Calculated properties

With PBEsol, we obtain for SrBi2NbO6 in R3 a DOS within ~0.2 eV of EF of 0.253 states/eV per atom. Calculations on cubic AlRe4W in F-43m with PBEsol yield a DOS within ~0.2 eV of EF of 0.866 states/eV per atom, a GH of 58.81 GPa, an E_VRH of 165.4 GPa, a single-crystal elastic constant C11 of 368.2 GPa, a single-crystal elastic constant C12 of 258.8 GPa and a single-crystal elastic constant C44 of 61.73 GPa. Calculations on ZrAu4 in I4/m with LDA yield a DOS within ~0.2 eV of EF of 0.390 states/eV per atom. With r2SCAN, we obtain for cubic CdPd in Pm-3m a DOS within ~0.2 eV of EF of 0.381 states/eV per atom, a single-crystal elastic constant C11 of 122.1 GPa, a single-crystal elastic constant C12 of 127.9 GPa and a single-crystal elastic constant C44 of 69.40 GPa. With PBEsol, we obtain for 4H hexagonal elemental silver (-1% [11-20] uniaxial strain) a DOS within ~0.2 eV of EF of 0.270 states/eV per atom, a Fermi-surface average of vF of 13.70 10⁵ m/s, a strain energy per atom of 0.572 meV atom⁻¹ and a uniaxial tensile stress (negative in compression) of -1.171 GPa. Calculations on LiIr2NaO6 in R3 with LDA yield a DOS within ~0.2 eV of EF of 0.578 states/eV per atom. Calculations on CrTl in Fd-3m with r2SCAN yield a DOS within ~0.2 eV of EF of 0.464 states/eV per atom and a Fermi-surface average of vF of 7.720 10⁵ m/s. With PBEsol, we obtain for trigonal Ni2Se6Te in P-31m a DOS within ~0.2 eV of EF of 0.523 states/eV per atom, a GH of 25.42 GPa, an E_VRH of 68.24 GPa, a single-crystal elastic constant C11 of 127.2 GPa, a single-crystal elastic constant C12 of 51.55 GPa and a single-crystal elastic constant C13 of 58.23 GPa. Calculations on rhombohedral AlGa4N2Sb3 in R3m with PBEsol yield a DOS within ~0.2 eV of EF of 0.228 states/eV per atom. Calculations on monoclinic HfPt2Se4Te2 in Cm (+2% (001) biaxial strain) with r²SCAN+rVV10 yield a DOS within ~0.2 eV of EF of 0.131 states/eV per atom. Calculations on Ti2ZrRuN4 in P-6m2 (at 9 GPa) with WC yield a DOS within ~0.2 eV of EF of 0.647 states/eV per atom. Calculations on tetragonal CoFeGe2Y in I-4m2 with LAK yield a DOS within ~0.2 eV of EF of 0.457 states/eV per atom.